## V5Al3 (I-4m2, #119), (100) surface plane, 9.2 Å slab
HSEsol results
vacuum work function: 4.6 eV

## CaAl2O4 (P21/m, #11), Ca-site Ti, sublattice concentration 1/4
r²SCAN results
cell spin magnetic moment: 2 Bohr magnetons
highest spin magnetic moment among all atomic sites: 1.528 Bohr magnetons

## PtAl2, (311)-cut slab, ~7 Å thick, outermost Al replaced by In
SOGGA results
theoretical bandgap energy: 0.0 eV

## ordered Sn0.1875Ge0.8125 (Cm, #8)
DFT-LDA results
DOS within ~0.4 eV of EF: 0.126 states/eV per atom

## Sr2Ag2In (C2/c), (100) surface, 10.2 Å film
r2SCAN+D4 results
vacuum work function: 2.5 eV

## HfTiSi4 (Pmma), neutral Si vacancy (site 1 of 4), 48-atom cell, from the pure elements
GGA-PBEsol results
defect formation enthalpy ΔHf: 0.9 eV

## BeP2 (C2/c, #15), (001) surface plane, 11.2 Å slab
GGA-PBEsol results
theoretical Eg^dir: 0.730 eV

## Ni2Sn3 (R-3c, #167)
GGA-PBEsol results
remark: without LO-TO splitting
highest phonon wavenumber at q = 0 (without LO–TO splitting): 244 cm-1

## A15 Mo3Ge (Pm-3n), Zr substituting for Mo, 1 in 24
r²SCAN results
unit-cell edge length a: 4.952 Å
average bond length at the dopant site (14 nearest neighbors): 2.902 Å
volumetric strain based on volume per atom: 1.068 %

## ordered In0.2Ga0.8P0.4As0.6 (I-4m2, #119), Ga-site Al (next to 4 As), sublattice concentration 1/20
r2SCANh results
theoretical max. energy gap near EF: 1.665 eV
theoretical occupied-unoccupied gap: 1.665 eV

## ZrTi2Pt9 (P4/mmm), Ta substituting for Ti, 1 in 4
SCAN+rVV10 results
remark: doubtful: the average over energy may be far from the value at the Fermi level itself, and can even change the other way
DOS within ~0.4 eV of EF: 0.674 states/eV per atom

## BaLaSb (I4/mmm, #139)
HSEsol results
theoretical bandgap energy: 0.0 eV

## Ca2Al2O5 (Ima2, #46), O-site P (site 3 of 3), sublattice concentration 1/20
GGA-PBEsol results
cell spin magnetic moment: 1 Bohr magnetons
highest spin magnetic moment among all atomic sites: 0.354 Bohr magnetons

## LaCuAs (Cmcm, #63)
GGA-PBEsol results
volume per atom: 21 Å^3/atom

## HfGeTe, (100)-cut slab, ~10 Å thick
HSE results
theoretical bandgap energy: 0.0 eV

## BeGaAlTe4 (I-4, #82), neutral Ga-on-Al antisite defect, simulation box of 35 atoms
HSE results
theoretical max. energy gap near EF: 1.752 eV
theoretical occupied-unoccupied gap: 1.752 eV